Crystal	Theory	Remark	Result
Sb adatom on free-standing 1H-MoS₂ monolayer with a Mo monovacancy	r2SCAN+rVV10	not checked against measurements; a trap on the path costs more to leave; assumes that the spin changes freely; leaving the opening costs more	penetration barrier through the sheet from the landing site 1.41 eV
individual Mg atom on a free-standing 1H-WSe₂ membrane with a defect cut from its upper face by removing one W and three Se atoms bonded to it	RPBE on r2SCAN+rVV10 geometries	not checked against measurements; leaving the opening costs more	penetration barrier from above, relative to the landing site 0.38 eV; activation energy for passing through the sheet from below, starting from the landing site 0.02 eV
one Cu atom on free-standing pristine monolayer 1T-HfSe2	r2SCAN+rVV10	not checked against measurements; may not be converged	penetration barrier through the sheet from the landing site 2.15 eV
one Fe atom on suspended single-layer 1H-MoTe₂ with two vertically aligned Te vacancies, one per face	HSE06+rVV10 on r2SCAN+rVV10 geometries	not checked against measurements; leaving the opening costs more	penetration barrier through the sheet from the landing site 0.86 eV
Re single atom on freestanding 1H-MoS₂ (monolayer) with a 21.8° tilt grain boundary of 5-7 dislocation cores and S-S bonds	r2SCAN+rVV10	not checked against measurements; the atom falls into the opening, which then holds it; leaving the opening costs more	penetration barrier through the sheet from the landing site 0.00 eV
one Sr atom on free-standing graphene with a N-substituted C monovacancy (3 N atoms replacing the rim atoms)	HSE06+rVV10 on r2SCAN+rVV10 geometries	not checked against measurements	penetration barrier through the sheet from the landing site 7.04 eV
Sr/h-BN free-standing monolayer with a pentagon-heptagon grain boundary, tilt angle 21.8°, homoelemental B-B bonds (one Sr atom)	RPBE on r2SCAN+rVV10 geometries	not checked against measurements; assumes that the spin changes freely	penetration barrier from above, relative to the landing site 6.37 eV; activation energy for passing through the sheet from below, starting from the landing site 6.19 eV
Re adatom on free-standing 1H-WS₂ monolayer with a W monovacancy	r2SCAN+rVV10	not checked against measurements; the atom falls into the opening, which then holds it; leaving the opening costs more	penetration barrier through the sheet from the landing site 0.00 eV
V adatom on free-standing 1H-MoS₂ monolayer with a Mo monovacancy	r2SCAN+rVV10	not checked against measurements; a trap on the path costs more to leave; leaving the opening costs more	penetration barrier through the sheet from the landing site 0.02 eV
one bismuth atom on an unsupported 1H-MoSe₂ monolayer with two neighbouring columns of selenium removed	HSE06+rVV10 on r2SCAN+rVV10 geometries	not checked against measurements; leaving the opening costs more	penetration barrier through the sheet from the landing site 1.32 eV
one Co atom on free-standing monolayer 1H-WS2 with two neighbouring S vacancies in the upper face	r2SCAN+rVV10	not checked against measurements	penetration barrier from above, relative to the landing site 3.33 eV; activation energy for passing through the sheet from below, starting from the landing site 2.06 eV
isolated Nb atom on free-standing monolayer h-BN with a four-atom hole (one N and its 3 neighbours) passivated by one H on each of its 6 rim atoms	r2SCAN+rVV10	not checked against measurements; a trap on the path costs more to leave; assumes that the spin changes freely	penetration barrier through the sheet from the landing site 0.93 eV